Simulation summary

Crystal	System	Theory	Remark	Result
α-cristobalite SiO2(101) surface with 4.9 single silanols/nm²	etch step (*O)3Si(SH) + H2O(g) → (*O)3Si(OH) + H2S(g) (H2O replacing SH), 1.63 nm² surface cell	HSE06-D3(BJ)//r2SCAN+rVV10	r2SCAN+rVV10 missed its lab check on barriers; a higher saddle may lie on the way	E_a (from the adsorbed state) 1.42 eV; barrier height relative to the separated reactants 0.69 eV; reverse barrier from the adsorbed products 1.45 eV
amorphous InGaZnO4 of low density (4.75 g/cm³)	O atom (bonded to 3 Ga; 3.94 Å from the defect) at interstitial H (charge +1; as a hydroxyl; nearest metals Ga at 2.4 Å, Ga at 2.6 Å, Zn at 2.7 Å, Zn at 2.9 Å and In at 3.2 Å)	HSE06 on r2SCAN geometries	such values missed their lab check; a learned potential made the glass	¹⁷O NMR quadrupolar coupling parameter C_Q 5.62 MHz
BN(C(CH3)(NCH3))(CH3)* → Me-amd* + B* on Ru(10-15)	Me-amd: N,N'-dimethylacetamidinate	rev-vdW-DF2	this method missed its lab check	E_a from the adsorbed reactant 0.87 eV